Computed values

Compound  Symmetry  Theory  Result
Cr4RhIr3  Pmma  DFT (r2SCAN)  calculated band gap E_g 0.00 eV
YRh3H6  R32  hybrid DFT (HSE06)  calculated band gap E_g 0.00 eV
CsTlAg2Br6  R3  r²SCAN+rVV10  calculated band gap E_g 0.36 eV
Bi(NO3)3  P21/c  r²SCAN+rVV10  electron effective mass m* (in-plane) 4.8 mₑ; conduction-band density-of-states effective mass 11 mₑ; N_C (300 K) 8.7e+20 per cm³; energy difference between the first and second conduction bands 0.00 eV; hole mass 8.6 mₑ; in-plane effective mass of holes 6.3 mₑ